PBE run on YInB₂N₄ (Cm, No. 8) finished: B-site bond length averaged over the 5 nearest neighbours = 1.956 Å
MACE-MPA-0 (machine-learned potential) run on Fe₂OS (P6̄m2, No. 187), at p = 10 GPa finished: volume = 12.9 Å^3/atom
r2SCAN run on Fe₅Co₂Pt₂Ni (P4/mmm, No. 123), uniaxially strained by -1% along [110] finished: calculated bandgap energy = 0.00 eV
vdW-DF run on CuBiNH (R3m, No. 160) finished: volume = 16.0 Å^3/atom
AM05 run on InAl5As6 (P3m1) (remark: doubtful) finished: electron effective mass = 0.33 mₑ
PBE run on CdMnCl₄, ultrathin sheet, uniaxially strained in-plane by -1%, normal to a shortest lattice vector finished: ionisation energy = 6.52 eV
PBE+D3(BJ) run on TiW2MoS8 (P3m1), +3% uniaxial strain along [11-20], other dimensions held finished: total energy per atom referenced to zero strain = 9.657 meV/atom, uniaxial stress (+ tensile, − compressive) = 5.913 GPa
PET-OMat-S (machine-learned potential) run on TiGeSi (F222, No. 22), uniaxially strained by -1% along [001] finished: total energy per atom referenced to zero strain = 1.512 meV/atom, uniaxial stress (+ tensile, − compressive) = -3.153 GPa
PBEsol+D3 run on AgAlSeS (I2₁2₁2₁, No. 24), -3% (001) biaxial strain finished: lowest optical-branch frequency at the BZ center (negative for an imaginary mode) = -30.10 cm-1
MACE-MPA-0 (machine-learned potential) run on CaCdAlSi2 (P3m1) finished: enthalpy of formation = -0.15 eV per atom
PBE+D4 run on Ba2AuInCl8 (P4mm), at 1 GPa (remark: doubtful) finished: DOS near EF (about ±0.4 eV) = 0.124 states/eV per atom
MACE-MPA-0 (machine-learned potential) run on Ga₃NAs₂ (P3m1, No. 156), uniaxially strained by +0.5% along [0001] finished: volume = 19.6 Å^3/atom